HSE06+D3(BJ) gives a 2D slab of HfSTe [P2/m, #10] (1 layer thick) a calculated band gap of 0.00 eV.
PBEsol predicts that the (001) Zr2RhAu6 surface [C2/m, #12] (12.5 Å thick) has a calculated band gap of 0.00 eV.
HISS gives the (010) double perovskite La2NiRuO6 surface (5.6 Å thick) (remark: doubtful: the run may have ended in a false, metastable or unconverged electronic or spin state) a calculated band gap of 2.99 eV.
HISS predicts that the (001) YScN2 surface [I4_1/amd, #141] (13.9 Å thick) has a calculated band gap of 1.60 eV.
AM05 gives the (110) surface of VCu2 [I4/mmm] (8.8 Å film) a calculated band gap of 0.00 eV.
HSE06 predicts that Ti3Cu2AgS8 [R-3m, #166] has a calculated band gap of 0.00 eV.
PBEsol predicts that the (010) ScBi2AlO6 surface [P2_1/c, #14] (5.6 Å thick) has a calculated band gap of 2.29 eV.
HSE06 gives the (110) Pt3Cu surface [P4/mmm, #123] (3.9 Å thick) a calculated band gap of 0.00 eV.
PBEsol gives the (10-10) surface of YSc2Pd4In [R-3m] (6.7 Å film) a calculated band gap of 0.00 eV.
HSE06 gives NbNi4Al5 [P4/mmm] a calculated band gap of 0.00 eV.
r²SCAN+SOC gives the (110) TaPd surface [P4/mmm, #123] (3.9 Å thick) a calculated band gap of 0.00 eV.
PBEsol gives the (100) Ag2Al surface [C2/c, #15] (14.2 Å thick) a calculated band gap of 0.00 eV.
HSE06 predicts that the (101) Sc5Ru4Ga surface [P4/mmm, #123] (9.4 Å thick) has a calculated band gap of 0.00 eV.
MS1 gives the (100) surface of Sr2In3Bi2 [C2/m] (11.2 Å film) a calculated band gap of 0.00 eV.
r²SCAN gives the (11-20) HfTiInN surface [P-3m1, #164] (7.9 Å thick) a calculated band gap of 0.00 eV.
HSE06 gives the (001) Na5InS4 surface [P2_1/m, #11] (15.6 Å thick) a calculated band gap of 3.22 eV.